[GLLB-SC] 6H-zinc(II) sulfide, -4.5% (0001) biaxial strain, out-of-plane dimension fixed: conduction-band effective mass = 0.21 mₑ; vs experiment: unstrained ZnS (hexagonal (C6v)): electron mass 0.28 m_e (single crystal)
[GLLB-SC] rhombohedral aluminium carbide, biaxially strained by -0.8% in the (0001) plane: conduction-band effective mass = 0.38 mₑ
[r²SCAN] Ta2Nb4Se15 (Cm) (remark: doubtful: the gap is so narrow that the bands may be inverted): conduction-band effective mass = 0.60 mₑ
[r²SCAN+rVV10] Ge5SiN8 (R-3m, No. 166): conduction-band effective mass = 0.38 mₑ
[PBE] barium iron tantalate (Fm-3m, No. 225) (remark: doubtful: the gap is so narrow that the bands may be inverted): conduction-band effective mass = 0.73 mₑ
[r²SCAN] B2 caesium auride, external pressure of 4 GPa: conduction-band effective mass = 0.21 mₑ
[PBEsol] InGaO3 (R32): conduction-band effective mass = 0.18 mₑ
[PBEsol] zinc silicon nitride (P3m1, No. 156): conduction-band effective mass = 0.23 mₑ
[vdW-DF] Y4MgZnSe8 (F-43m, No. 216), external pressure of 2 GPa: conduction-band effective mass = 0.25 mₑ
[PBEsol] NbOBrI, sheet: conduction-band effective mass = 0.60 mₑ
[SCAN] tungsten telluride, nanosheet, ε = +3% along the shortest lattice translation, zero transverse strain: conduction-band effective mass = 0.26 mₑ
[PBEsol+D3] Al4AsSb3 (Amm2): conduction-band effective mass = 0.13 mₑ
[PBE+D3(BJ)] MgCdSn2O6 (R3, No. 146), [11-20], [0001] shear strain component = +3.6%: conduction-band effective mass = 0.20 mₑ
[r²SCAN] lutetium orthotantalate (Pmn2_1, No. 31), at the lattice parameters of ScTaO4 (remark: doubtful: the result may have an error that comes from the set-up or the analysis): conduction-band effective mass = 0.78 mₑ
[PBE] Ni2Ti2N3F3 (R3, No. 146), biaxially strained by +1% in the (0001) plane (remark: doubtful: the gap is so narrow that the bands may be inverted): conduction-band effective mass = 1.68 mₑ
[PBEsol] Si2GeO6 (C222, No. 21), +2.4% (100) biaxial strain, out-of-plane dimension fixed: conduction-band effective mass = 0.53 mₑ